DFT results

| compound | space group | system | measured | method | EA [eV] |
|---|---|---|---|---|---|
| C2HfZr (10-10) surface | R-3m | film thickness 3.8 Å | - | DFT (PBEsol) | 3.25 |
| α-cristobalite O2Si (001) surface | - | film thickness 15.5 Å | O2Si (amorphous): electron affinity 0.9 eV (298 K) | DFT (PBEsol) | 3.99 |
| MoSe3TeW | C2/m | two-dimensional structure, 2-layer slab | - | DFT (r2SCAN) | 3.66 |
| SSeSn | C2/m | two-dimensional structure, 2-layer slab | - | LDA+SOC | 5.58 |
| O3-CrKS2 (11-20) surface | - | film thickness 7.2 Å | - | DFT-LDA | 3.14 |
| chalcopyrite AgGaS2 | I-42d | (110) surface, 6.0 Å film | - | DFT (PBEsol) | 4.31 |
| anatase O2Ti (100) surface | I4_1/amd | film thickness 7.6 Å | O2Ti (anatase, I41/amd): electron affinity 3.9 eV | DFT (PBEsol) | 4.91 |
| CdSe3Te2Zn4 (11-20) surface | R3m | film thickness 8.3 Å | - | DFT (PBEsol) | 3.81 |